Computed values

Within DFT-LDA, MgRh2 [Fd-3m, #227] is found to have a D(E) averaged from about 0.4 eV below to about 0.4 eV above EF of 1.073 states/eV per atom.

Within vdW-DF3-opt2, a neutral Pt vacancy (next to 2 Ni and 7 Y) in Y3Pt2Ni [P21/m] (24-atom cell) is found to have a D(E) averaged from about 0.4 eV below to about 0.4 eV above EF of 0.700 states/eV per atom.

Within TASK, an I-on-S substitution in 1T-tantalum disulphide (5.56% I-doped) is found to have a D(E) averaged from about 0.4 eV below to about 0.4 eV above EF of 0.266 states/eV per atom.

A neutral vacant Si site (next to 3 Mo, 5 Si and 2 Ta) in Ta2MoGe2Si4 [C2, #5] (periodic cell with 27 atoms) was studied in GGA-PBEsol, where its D(E) averaged from about 0.4 eV below to about 0.4 eV above EF equals 0.347 states/eV per atom.

A neutral Zn vacancy (site 1 of 3) in Au4Zn3In [P4/mmm] (32-atom cell) was studied in r²SCAN (remark: doubtful), where its D(E) averaged from about 0.4 eV below to about 0.4 eV above EF equals 0.267 states/eV per atom.

Within rVV10, TcBr3 [Pmmn] is found to have a D(E) averaged from about 0.4 eV below to about 0.4 eV above EF of 0.960 states/eV per atom.

A Ca-on-Ti substitution (site 2 of 2) in γ-trititanium pentaoxide (1-in-12 replacement) was studied in GGA-PBEsol, where its D(E) averaged from about 0.4 eV below to about 0.4 eV above EF equals 0.634 states/eV per atom.

Within GGA-PBEsol, a neutral Ni-on-Co antisite (site 3 of 5) in Fe5Co5PtNi [Imm2, #44] (periodic cell with 24 atoms) is found to have a D(E) averaged from about 0.4 eV below to about 0.4 eV above EF of 0.906 states/eV per atom, a spin polarization near the Fermi level of -58.42 %, a total spin magnetic moment of the cell of 45.43 Bohr magnetons and a maximum local spin moment of 2.912 Bohr magnetons.